| Crystal | Method | Computed E_g^dir [eV] |
|---|---|---|
| scheelite-type ZrGeO4 | HSE06@PBE | 6.099 |